First-principles data

[HSE06 ΔSCF on r2SCAN+rVV10 geometries] Si0.5Ge0.5(100)-(2×1):Cl with one Cl per dimer atom, surface Si atom (bonded to Cl, Si and Ge, and to 2 F of the adsorbate; 1.7 Å below the adsorbate-free surface's top heavy atom) beside reacted XeF2 (split into Xe (with no bond to the surface), F (on Ge and Si) and F (on Si)), coverage 0.82 per nm² (remark: its lab check passed, but had no case like this; one random arrangement of the alloy; other products may be lower): binding energy Eb of the silicon 2p3/2 level with respect to the vacuum level of the surface without adsorbates (calibrated to one measured line) = 107.81 eV, XPS chemical shift of Si 2p3/2 from the substrate component = 2.37 eV
[r2SCAN ΔSCF on r2SCAN+rVV10 geometries] α-cristobalite SiO2(101) with 4.9 Q³ silanols/nm², Si atom (in C4H13N2OSi; bonded to O and 2 N, and to O of the surface) of the adsorbed product of the step O-SiH(NMe2)2* + H2O2 → O-Si(NMe2)2(OH)* + H2O (earlier: SiH(NMe2)3 binds at O-H and loses NMe2 as HNMe2), coverage 0.61 per nm² (remark: its lab check passed, but had no case like this; the product may have lower forms): binding energy Eb of the silicon 2p3/2 level with respect to the vacuum level of the surface without adsorbates (calibrated to one measured line) = 107.78 eV, XPS chemical shift of Si 2p3/2 from the substrate component = -0.87 eV, initial-state Si 2p3/2 chemical shift referenced to the substrate signal = -0.71 eV, Si 2p3/2 XPS shift due to final-state effects, measured from the substrate's own peak = -0.16 eV
[PBEsol ΔSCF on r2SCAN+rVV10 geometries] pristine β-Si3N4(0001), Si atom (in Cl4Si2; bonded to 3 Cl and Si, and to N of the surface) of reacted Si2Cl6 (split into Cl4Si2 (on N and Si) and 2 × Cl (on Si)), coverage 0.67 per nm² (remark: its lab check passed, but had no case like this; the surface is metastable, as it has a lower form; other products may be lower): binding energy Eb of the silicon 2p3/2 level with respect to the vacuum level of the surface without adsorbates (calibrated to one measured line) = 108.33 eV, XPS chemical shift of Si 2p3/2 from the substrate component = 1.60 eV
[HSE06 ΔSCF on r2SCAN+rVV10 geometries] bare (100)-oriented silicon surface with asymmetric dimers in a primitive (2×2) pattern, surface Si atom (bonded to 3 Si, and to C of the adsorbate; 0.3 Å below the adsorbate-free surface's top heavy atom) beside intact adsorbed Pt(MeCp)Me3, coverage 0.85 per nm² (remark: its lab check passed, but had no case like this; partly dissociated, with a bond stretched by over 18%; at best metastable, as a reacted form is lower): binding energy Eb of the silicon 2p3/2 level with respect to the vacuum level of the surface without adsorbates (calibrated to one measured line) = 104.50 eV, XPS chemical shift of Si 2p3/2 from the substrate component = 0.20 eV